{"compound": "a shorted capacitor of tetragonal (P4mm) PbTiO3 (001) between Pt(001) electrodes", "system": "17 cation planes thick, ending in PbO, fcc Pt strained to fit the film, abrupt single-domain model, with Ca in place of all the outermost cations at its top interface", "method": "PBEsol on r²SCAN+rVV10 geometries", "remark": "not checked against measurements", "energy difference between polarization states (up minus down) [J/m2]": 0.79}
{"compound": "ferroelectric Pca2_1 Hf0.5Zr0.5O2(001) film sandwiched between Mo(110) electrodes under short-circuit conditions", "system": "8 cation planes thick, ordered alloy, bcc Mo strained to fit the film, abrupt single-domain model, polarization counted from cubic fluorite, with 1/2 O removed and 1/2 F added for each outermost cation at its top interface", "method": "PBEsol with a finer k-mesh on r²SCAN+rVV10 geometries", "remark": "not checked against measurements", "energy difference between polarization states (up minus down) [J/m2]": -0.15}
{"compound": "(001)-oriented SrRuO3/P4mm-PbTiO3/SrRuO3 heterostructure with SrO-terminated electrodes under short-circuit boundary conditions", "system": "17 cation planes thick, ending in TiO2, cubic perovskite SrRuO3 strained to fit the film, abrupt single-domain model, with Hf in place of all the outermost cations at its top interface", "method": "PBEsol with a finer k-mesh on r²SCAN+rVV10 geometries", "remark": "not checked against measurements", "energy difference between polarization states (up minus down) [J/m2]": 0.39}